Computed values

Formula & Space group & System & Method & Remark & Result \\
\hline
α-quartz SiO2 & P3221 & Ge on Si's site next to S on O's site, in its lowest form at each charge & DD-r²SCAN & the supercell may bias an open shell's anisotropy; not checked against measurements & lowest principal value of the force dipole tensor at defect charge q = +1, Fermi level at the top of the valence band (positive when it dilates the crystal) -0.1 eV; middle principal elastic dipole moment at charge +1, Fermi level at VBM (sign convention: positive expands the crystal) 2.3 eV; elastic dipole tensor, max. principal value (q = +1, E_F at VBM, > 0 for expansion) 7.9 eV \\
monoclinic HfO2 & P21/c & oxygen divacancy (V_O–V_O), at O sites with 4 Hf neighbors (average 2.20 Å) and 3 Hf neighbors (average 2.08 Å), spin moment 0 μB in the +2 charge state and 1 μB in the +1 charge state, with the +2 charge state in a metastable structure & HISS & the pair isn't bound at some charges; such barriers missed their lab check, and real ones can be far lower & height of the crossing point above the initial-state minimum in the configuration coordinate diagram, electron capture at q = +2 0.68 eV; electron capture barrier from Marcus theory (initial charge state +2) 0.61 eV \\